Computed values

| Compound | Space group | Theory | Result | measured |
|---|---|---|---|---|
| ZrRuP | Pnma | r²SCAN | D_calc 8.10 g cm⁻³; ΔE vs. competing phases -140 meV atom⁻¹; energy of cohesion 6.34 eV per atom; N(E_F) 0.60 per eV per atom | - |
| Na2Ga7Ge | P-4m2 | r2SCAN+rVV10 | D_calc 5.12 g cm⁻³; energy of cohesion 2.90 eV per atom; N(E_F) 0.194 per eV per atom | - |
| Sc3NiSi3 | C2/m | r2SCAN+rVV10 | D_calc 3.98 g cm⁻³; ΔE vs. competing phases -1 meV atom⁻¹; energy of cohesion 5.48 eV per atom; N(E_F) 0.46 per eV per atom | - |
| ZrNiGe2 | Cmcm | r²SCAN | D_calc 7.67 g cm⁻³; ΔE vs. competing phases 156 meV atom⁻¹; energy of cohesion 5.01 eV per atom; N(E_F) 0.29 per eV per atom | - |
| KAg7Cd4Ge4S16 | P1 | r²SCAN | D_calc 4.51 g cm⁻³; ΔE vs. competing phases 29 meV atom⁻¹; energy of cohesion 3.24 eV per atom | - |
| ordered In0.25Ga0.75N | Cm | r²SCAN | D_calc 6.37 g cm⁻³; ΔE vs. competing phases 55 meV atom⁻¹; energy of cohesion 4.22 eV per atom | - |
| Cd4Zn11TiSe16 | I-42m | r²SCAN | D_calc 5.27 g cm⁻³; ΔE vs. competing phases 46 meV atom⁻¹; energy of cohesion 2.86 eV per atom | - |
| SrNiTeO6 | P312 | r2SCAN+rVV10 | D_calc 5.23 g cm⁻³; ΔE vs. competing phases -45 meV atom⁻¹; energy of cohesion 4.65 eV per atom | - |
| perovskite CdHfO3 | - | r²SCAN | D_calc 9.05 g cm⁻³; ΔE vs. competing phases 18 meV atom⁻¹; energy of cohesion 5.96 eV per atom | - |
| Sb2TeSe2 | R-3m | r2SCAN+rVV10 | D_calc 6.07 g cm⁻³; ΔE vs. competing phases 48 meV atom⁻¹; energy of cohesion 2.87 eV per atom | - |
| Ce2Fe12Co5 | R-3m | r²SCAN | D_calc 7.97 g cm⁻³; ΔE vs. competing phases 125 meV atom⁻¹; energy of cohesion 4.62 eV per atom; N(E_F) 0.98 per eV per atom | - |
| RhNb31N32 | Pm-3m | r²SCAN | D_calc 8.30 g cm⁻³; ΔE vs. competing phases 261 meV atom⁻¹; energy of cohesion 6.63 eV per atom; N(E_F) 0.49 per eV per atom | - |
| rock-salt ScN | Fm-3m | r²SCAN | D_calc 4.30 g cm⁻³; ΔE vs. competing phases -280 meV atom⁻¹; energy of cohesion 6.59 eV per atom | density 4.21 g/cm³ (cubic, theoretical (fully dense) density), cohesive energy 6.7 eV per atom (rock-salt) |
| chalcopyrite CuInSe2 | - | r²SCAN | D_calc 5.68 g cm⁻³; ΔE vs. competing phases -36 meV atom⁻¹; energy of cohesion 3.40 eV per atom | density 5.77 g/cm³ (chalcopyrite), cohesive energy 3.239 eV per atom (heat of atomization) |
| In5Sn | Cmmm | r²SCAN | D_calc 7.21 g cm⁻³; energy of cohesion 2.51 eV per atom; N(E_F) 0.42 per eV per atom | - |
| Ta2NbS6 | Cmcm | r²SCAN | D_calc 5.81 g cm⁻³; ΔE vs. competing phases 1 meV atom⁻¹; energy of cohesion 5.66 eV per atom; N(E_F) 0.35 per eV per atom | - |